First-principles data

We ran r²SCAN on the Cd-In-Al compound Cd$_3$In$_2$Al (Cmmm) (-2.4% biaxial strain in the (001) plane) and found that its maximum first-shell In–neighbour separation r$_{max}$ is 3.637 Å and its out-of-plane strain ε$_⊥$ for the (001) orientation is 2.196 %. We ran HSE on In$_7$AlSb$_8$ (indium aluminum antimonide) (Amm2) (-3% uniaxial strain along [010]) and found that its maximum first-shell In–neighbour separation r$_{max}$ is 2.858 Å and its mean transverse normal strain is 0.771 %. We ran GGA-PBEsol on In2Se (Fmm2) (at 1.5 GPa) and found that its maximum first-shell In–neighbour separation r$_{max}$ is 3.068 Å and its relative volume change is -5.721 %. When CaAuIn (Pnma) (at 4 GPa) is calculated with r²SCAN, the maximum first-shell In–neighbour separation r$_{max}$ is 2.845 Å and the relative volume change is -5.346 %. We ran r²SCAN on InB$_3$P$_3$As (Cm) (-1% biaxial strain in the (001) plane) and found that its maximum first-shell In–neighbour separation r$_{max}$ is 2.439 Å and its out-of-plane strain ε$_⊥$ for the (001) orientation is 0.963 %. When Pt3Pd2In (Fddd) (at 10 GPa) is calculated with r²SCAN, the maximum first-shell In–neighbour separation r$_{max}$ is 2.811 Å and the relative volume change is -4.183 %. When the La-Zn-Al-In compound La$_4$Zn$_4$Al$_3$In (Pm) (-0.75% uniaxial strain along [100]) is calculated with r²SCAN, the maximum first-shell In–neighbour separation r$_{max}$ is 3.489 Å and the mean transverse normal strain is 0.214 %. When epsilon-Au$_3$In is calculated with r²SCAN, the maximum first-shell In–neighbour separation r$_{max}$ is 3.036 Å. We ran GGA-PBEsol on In2GaAs3 (C2/m) (at 3 GPa) and found that its maximum first-shell In–neighbour separation r$_{max}$ is 3.188 Å and its relative volume change is -4.568 %. We ran r²SCAN on AuIn2 (Pnma) and found that its maximum first-shell In–neighbour separation r$_{max}$ is 3.612 Å. We ran GGA-PBEsol on NaInAs (sodium indium arsenide) (C2/m) (-1% biaxial strain in the (001) plane) and found that its maximum first-shell In–neighbour separation r$_{max}$ is 2.844 Å and its out-of-plane strain ε$_⊥$ for the (001) orientation is 1.465 %. When In$_2$B$_2$PAs$_3$ (Cm) (-1.5% biaxial strain in the (010) plane) is calculated with r²SCAN, the maximum first-shell In–neighbour separation r$_{max}$ is 2.608 Å and the out-of-plane strain ε$_⊥$ for the (010) orientation is 1.096 %.